First-principles data

DFT-PBEsol run on Ga6AlAs7 in R3m, +1.5% uniaxial strain along [1-100] finished: unit-cell parameter a = 4.047 Å, lattice parameter c = 68.46 Å, density ρ = 5.022 g/cc, ⟨dNN⟩ = 2.454 Å, shortest Al nearest-neighbour distance = 2.458 Å, longest Al–X distance (X = first-shell neighbor) = 2.467 Å
DFT-PBE run on orthorhombic MgSiN2 in Pna21, +1% biaxial strain in the (010) plane, other dimensions held finished: hole effective mass mh* harmonically averaged over directions = 1.458 m₀, E_strain = 2.432 meV atom⁻¹, average in-plane normal stress (+ tensile, − compressive) = 3.720 GPa